Calculated properties

## Q³ α-cristobalite SiO<sub>2</sub>(101) surface (4.9 SiOH nm⁻²), band of the bend of OH bonded to Si (mixed with the Si-O stretch of OH bonded to Si; the 2nd highest in wavenumber of 3 such; one mode per cell) at the reacting site before the step Zr-O-H* + HfCl4 → Zr-O-HfCl3* + HCl (earlier: ZrCl4 binds at O-H and loses Cl as HCl, then H2O replaces the grafted group's Cl with OH, releasing HCl (three times)), 1.6 nm² cell
PBEsol results
remark: such values missed their lab check in r2SCAN+rVV10
wave number (harmonic): 992 cm-1

## monoclinic HfO<sub>2</sub>, Br<sub>O</sub>, charge 0, spin 1/2, on the O site with 3 Hf at a mean 2.08 Å, about C1 symmetry, nucleus: Hf with 7 O at 2.04 to 2.28 Å, 3.05 Å from the atom with the most spin
HSE06 results
remark: hardly checked against measurements for such a metal; the orbital term is left out, and may be large; the isotropic part lacks core polarization
Hf-177 isotropic HFCC: -20.8 MHz
axial part (A∥ − A<sub>iso</sub>)/2 of the ¹⁷⁷Hf hyperfine tensor: 6.22 MHz

## clean W(110), surface W atom (bonded to 10 W, and to Cl of the adsorbate; level with the adsorbate-free surface's top heavy atom; one of 4 alike) beside the adsorbed product of the step BCl3 → BCl2* + Cl*, coverage 0.88 per nm²
r2SCAN ΔSCF on r2SCAN+rVV10 geometries results
remark: its lab check passed, but had no case like this; the product may have lower forms
W 4f7/2 binding energy (referenced to the Fermi level, calibrated to one measured line): 31.24 eV
XPS chemical shift of W 4f7/2 from the substrate component: -0.15 eV
initial-state contribution to the W 4f7/2 core-level shift relative to the substrate peak: 0.05 eV
core-hole screening contribution to the W 4f7/2 BE shift relative to the substrate signal: -0.20 eV

## wurtzite GaN, V<sub>Ga</sub>-Sn<sub>Ga</sub>, charge +1, spin 3/2, about Cs symmetry, nucleus: Sn with 4 N at 1.99 to 2.08 Å, part of the defect, 4.67 Å from the atom with the most spin
HSE06 results
remark: the ground state is unsure
Voronoi atomic spin population ρ: -0.002 electrons
s-projected spin magnetization within the atom's PAW sphere: -0.001 electrons
local p-channel spin population (PAW-sphere projection): -0.001 electrons
d-orbital spin population in the atom's PAW sphere: 0.001 electrons
f-orbital spin population in the atom's PAW sphere: 0.001 electrons

## amorphous In-Ga-Zn-O (In:Ga:Zn = 2:3:1), O atom (bonded to 2 Ga and 1 Zn; 3.28 Å from the defect) at an O vacancy (charge 0; the missing O was bonded to 1 In, 2 Ga and 1 Zn; nearest metals In at 1.6 Å, Ga at 1.7 Å, Ga at 2.3 Å, Zn at 2.8 Å and Ga at 3.4 Å)
r2SCAN results
remark: such values missed their lab check; a learned potential made the glass
¹⁷O quadrupolar coupling constant C_Q: 5.53 MHz
η (EFG): 0.52

## TiSi<sub>2</sub>O<sub>6</sub> in the amorphous state, reaction Ti-O + NH3 → Ti-NH2 + H-O of one molecule with one Ti-O bond, at one 1.79 Å bond picked as typical, with the attacked Ti bonded to 5 O, and the leaving O to 2 Ti at an angle of 120° to the bond, at the transition state
r2SCAN+rVV10 results
remark: a learned potential made the glass; the attacked bond doesn't fully break; a higher saddle may lie on the way
net charge on the attacked Ti by Bader partitioning: 2.29 e
leaving O Bader charge: -1.22 e
Bader charge of the nitrogen from the molecule: -1.32 e
Bader charge on the transferred H atom: 0.64 e

## 4H-SiC (P6<sub>3</sub>mc), C<sub>i</sub>-Ga<sub>Si</sub>, 4H polytype, charge 0, spin 1/2, on the quasi-cubic site of Si, about Cs symmetry, nucleus: C with 3 Si at 1.85 to 1.86 Å and 1 Ga at 1.96 Å, 2.86 Å from the atom with the most spin, mean of 2 alike
r2SCAN on HSE06 geometries results
Voronoi atomic spin population ρ: 0.009 electrons

## diffusion of the O self-interstitial along the (01-12) twin boundary in corundum Al2O3, charge 0
r2SCAN results
remark: this method missed its lab check
ΔE<sub>seg</sub> (reference: same defect in bulk Al<sub>2</sub>O<sub>3</sub>, negative = segregation favored): -0.82 eV

## otherwise hydrogen-saturated 2×1 silicon (001) surface, band of the twist of BH2 bonded to two Si (one mode per cell) at the reacting site after the step BH3(g) → BH2* + H* (at neighbouring atoms of two dimers in one row (bare Si and bare Si)), 2.4 nm² cell
PBEsol results
remark: the product may have lower forms
wave number (harmonic): 585 cm-1

## isolated Co adatom on 2 ML of pseudomorphic Rh on Ru(0001)
PBEsol results
remark: not checked against measurements; the added element's arrangement is assumed
hopping barrier along the easiest diffusion direction: 0.293 eV

## GaAs(110) with a single OH on each outermost Ga and a single H on each outermost As, recoil ejection of AsH from the surface, kick along the outward normal to the group AsH as a whole, which has 3 As-Ga bonds to the surface and whose As lies 2.08 Å below the highest atom, 1.35 nm² cell at 0 K
r2SCAN molecular dynamics results
remark: not checked against measurements
threshold recoil energy E<sub>th</sub>: 8.43 eV
threshold recoil energy / frozen-atom removal energy: 1.58

## BPSG dielectric containing three boron and two phosphorus atoms per 14 silicon atoms (represented by Si<sub>28</sub>B<sub>6</sub>P<sub>4</sub>O<sub>75</sub>), reaction P=O + H2 → P(H)-OH of one molecule with one P=O bond, at one 1.46 Å bond picked for a low transition state, with the attacked P bonded to O at 1.46, O at 1.56, O at 1.57 and O at 1.58 Å, and the double bond's O to 1 P
rev-vdW-DF2 on r2SCAN+rVV10 geometries results
remark: barely checked against measurements; the glass is a bond-switching model; other bonds change too; probably about 0.2 eV too low, to judge by coupled cluster on molecules; the highest of 2 saddles
reaction barrier measured from the free molecule and the empty glass: 1.41 eV
reaction barrier measured from the molecule's most stable state beside the bond: 1.12 eV

## product complex of the gas-phase ligand exchange Sb(N(CH3)2)3 + Si2H6 → SbH(N(CH3)2)2 + CH3N(CH3)SiH2SiH3, singlet
PW6B95-D3(BJ)//ωB97X-D3(BJ) results
remark: not checked against measurements
ΔH_298 with respect to the isolated reactants: -57.1 kJ/mol

## O vacancy near the Si(001)/SiO<sub>2</sub> boundary (model no. 2), 1.4 Å into the Si from interface 1, total charge 0, reaction: Si-Si + H2S → Si-SH + H-Si
r2SCAN + harmonic transition-state theory results
remark: one path at one site in one model; may include a change elsewhere in the stack; only H's modes are counted; no tunnelling; not checked against measurements
KIE (k<sub>H</sub>/k<sub>D</sub>) of the forward reaction at 125 °C: 3.0
KIE (k<sub>H</sub>/k<sub>D</sub>) of the forward reaction at 400 °C: 2.0
reverse-rate isotope ratio, H over D, at T = 125 °C: 2.4
reverse-rate isotope ratio, H over D, at T = 400 °C: 1.8

## β-Si<sub>3</sub>N<sub>4</sub>, C<sub>Si</sub>-B<sub>Si</sub>, net spin 1 μB at charge 0 and 0 μB at charge -1, in a metastable form at charge -1
DD-r2SCAN results
remark: the pair isn't bound at some charges; such values missed their lab check
full width at half maximum of the emission band at 0 K for electron capture at charge 0: 0.68 eV
free-to-bound emission linewidth at 0 K (hole capture in charge state -1): 0.65 eV

## reaction Ir(EtCp)(chd)* + O* → Ir(cyclo[C(CHCH3)CHCHCHCH])(chd)* + OH* on Ir(211) precovered with 7.7 O per nm², 1.82 nm² cell, chd: 1,3-cyclohexadiene
r2SCAN+rVV10//rev-vdW-DF2 results
remark: the same calculation in rev-vdW-DF2 missed its lab check on clean surfaces' barriers; an adsorbate's ring lies on the surface, and has nearly left its metal
transition-state energy relative to the separately adsorbed reactants: 1.95 eV

## O vacancy with 2 N in place of 2 O beside it near the interface of orthorhombic Hf0.5Zr0.5O2(100) on amorphous Al2O3, 0.7 Å into the amorphous Al2O3 from interface 1
HSE06 results
remark: one site in one model; the glass itself may hold the carrier; this method missed its lab check
ε(0/-1) − E<sub>VBM</sub> (orthorhombic Hf<sub>0.5</sub>Zr<sub>0.5</sub>O<sub>2</sub>): 5.42 eV
ε(-1/-2) − E<sub>VBM</sub> (orthorhombic Hf<sub>0.5</sub>Zr<sub>0.5</sub>O<sub>2</sub>): 5.50 eV

## the reaction Rh(hfac)(CO)2(g) + 3/8 Al(CH3)3(g) → Rh(s) + 3/8 Al(hfac)(CH3)2(g) + 1/2 Hhfac(g) + 3/8 CH2CF2(g) + 9/4 CO(g), Hhfac: hexafluoroacetylacetone (enol), hfac: hexafluoroacetylacetonate
ωB97M-V with measured sublimation enthalpies results
remark: this method missed its lab check
reaction enthalpy ΔH at T = 298 K: -0.17 eV

## amorphous-phase Ta<sub>48</sub>Si<sub>12</sub>C<sub>40</sub>, melt-quenched
PBEsol results
remark: some light atoms bonded to each other; a learned potential made the glass
electronic density of states at the Fermi energy: 0.35 states/(eV atom)

## gaseous In(NMe2)2, name: bis(dimethylamido)indium
binary-encounter-Bethe (BEB) theory on G0W0 levels//ωB97X-D3(BJ) results
remark: not checked against measurements
total cross section for ionization by electron impact at 8 eV: 0.132 Å²
total cross section for ionization by electron impact at 10 eV: 1.12 Å²
total cross section for ionization by electron impact at 12 eV: 2.24 Å²
total cross section for ionization by electron impact at 15 eV: 4.49 Å²
total cross section for ionization by electron impact at 20 eV: 9.29 Å²
total cross section for ionization by electron impact at 30 eV: 16.1 Å²

## c-BN, V<sub>N</sub>-Be<sub>B</sub>, charge -1, spin 1/2, about Cs symmetry
PBEsol on HSE06 geometries results
total spin population on the B atoms: 0.79 electrons
total spin population on the Be atoms: 0.04 electrons
total spin population on the N atoms: 0.17 electrons